* subsurface interstitial Cl under the Si-terminated tetragonal MoSi2(112) surface, 1.2 Cl atoms/nm², most stable site up to 2.15 Å deep: rev-vdW-DF2 (remark: a host atom moved far off its site; metastable, as a structure with a displaced host atom lies over 1 eV lower) lowest of the three vibrational frequencies of Cl (host atoms fixed) 217 cm⁻¹, vibrational wavenumber of Cl in the frozen host (intermediate mode of three) 250 cm⁻¹, Cl local vibrational mode (LVM) frequency, highest of three, host frozen 399 cm⁻¹
* added chlorine atom in amorphous Ta36Si14N50, in one cell, at the most stable site, with nearby atoms Ta 2.52, Ta 2.54, Ta 2.75, N 2.84, Ta 2.86, N 2.87, N 2.88 Å away: r2SCAN meta-GGA (remark: a most stable site has a host atom moved to another place, and a lower one may have been missed; a learned potential made the glass) lowest of the three Cl vibrational frequencies with host atoms fixed 213 cm⁻¹, frequency of the second-lowest of the three chlorine vibrational modes with the host held fixed 244 cm⁻¹, ν_max of the three Cl modes (host fixed) 303 cm⁻¹
* adsorbed Cl atom on NiSi(111) with mixed Ni–Si termination, axes b < a < c, 1.3 Cl atoms/nm², most stable site: rev-vdW-DF2 lowest of the three vibrational frequencies of Cl (host atoms fixed) 74 cm⁻¹, vibrational wavenumber of Cl in the frozen host (intermediate mode of three) 84 cm⁻¹, Cl local vibrational mode (LVM) frequency, highest of three, host frozen 329 cm⁻¹